CaErMg2 [Fm-3m] by DFT (r2SCAN) (remark: 4f levels left out) => calculated band gap 0.00 eV
monoclinic NbGaO4 [C2/m], gap: G0W0 by the Bethe-Salpeter equation (on r²SCAN's bands) => BSE-calculated electron–hole binding energy of the lowest-lying spin-singlet exciton 1.170 eV, energy separation from S_1 to the first bright excitonic state 364 meV, energy spacing from the lowest singlet exciton (S_1) to the first nondark one 41 meV, total oscillator strength of the lowest bright exciton 1.09 per nm³, oscillator strength of the first bright exciton along its strongest polarization direction 3.3 per nm³, singlet–triplet exchange splitting of the lowest exciton 259.1 meV
orthorhombic RhSCl [Pmmn] by r²SCAN+rVV10 => magnetization M 0.00 Bohr magnetons per atom
orthorhombic Sn2IF3 [C222_1] by G₀W₀@r²SCAN (with r²SCAN's spin-orbit coupling added) => calculated direct QP gap (G₀W₀+SOC) 4.22 eV, calculated G₀W₀+SOC gap difference E_g(direct) − E_g(fundamental) 0.18 eV
Cs4Cu2PdS6 [P-1] by r²SCANh => calculated direct band gap 1.88 eV, mass density 4.17 g cm⁻³
trigonal Zr2PI2 [P-3m1] by r²SCAN+rVV10 => mass density 5.83 g cm⁻³, E_coh 5.03 eV atom⁻¹, electronic DOS g(E_F) 0.233 per eV per atom
monoclinic RbH2IBr2 [Cm] by hybrid DFT (HSE06) => calculated direct band gap 5.52 eV
orthorhombic YSeI [Pmmn] by rev-vdW-DF2 => magnetization M 0.00 Bohr magnetons per atom